Cl4O3 (space group P1) by r2SCAN+D4 → calculated density 1.77 g/cm3
GaCrReO6 (space group P42nm) by r2SCAN+rVV10 → formation enthalpy -2.05 eV atom⁻¹
LiAl(CN2)2 (space group C2/c) by DFT-r2SCAN → calculated density 2.40 g/cm3, energy relative to competing phases 16 meV per atom, atomisation energy per atom 5.58 eV atom⁻¹
orthorhombic HfIBr2 (space group Amm2) by HSEsol → calculated E_g^dir 0.88 eV, calculated density 5.32 g/cm3, energy relative to competing phases 0 meV per atom
Sc2TiSi (space group I-4) by DFT-r2SCAN → net spin moment 0.00 Bohr magnetons per atom
tetragonal TcBr4 (technetium bromide) (space group I4/mmm) by r2SCAN+rVV10 → max. atomic moment 2.27 Bohr magnetons, net magnetization 0.25 T, magnitude of the spin polarization at the Fermi level 100 %, lowest energy among non-FM spin configurations, referenced to FM 56 meV per magnetic atom
orthorhombic MgV2O5 (magnesium vanadium oxide) (space group Cmcm) by r2SCAN+U+rVV10 → calculated density 3.42 g/cm3, energy relative to competing phases 41 meV per atom
orthorhombic ZrTiN2I2 (space group Pmm2) by r2SCAN+rVV10 → net spin moment 0.00 Bohr magnetons per atom